Formula  Space group  Case  Functional  Remark  Result
Ca2ZnTe2S  Immm  -  DFT (PBEsol)  -  transverse speed of sound in a polycrystal 2.105 km/s; elastic Debye temperature 235.9 K
Pd3MgCu2  P-3m1  -  r2SCAN meta-GGA  -  resistivity times mean free path, ρλ (along c) 11.34 10⁻¹⁶ Ω m²
MgZnGeSe2S2  C2, no. 5  -  HSE06 hybrid DFT  doubtful: it includes the strain energy of another functional's geometry  energy of mixing from MgZnGeS4 and MgZnGeSe4 in the I-4 structure 6.033 meV/atom
AlSiCN  P3m1, no. 156  [11-20] axis strained uniaxially by -1.6%  DFT-LDA  -  volume 10.1 Å³/atom